crystal; symmetry; case; functional; density of electronic states g(E) within roughly 0.4 eV on either side of the Fermi level [states/eV per atom]
monoclinic AgCuIn; Cm; (001) in-plane biaxial strain of +3%, no out-of-plane cell relaxation; PBE+D3; 0.251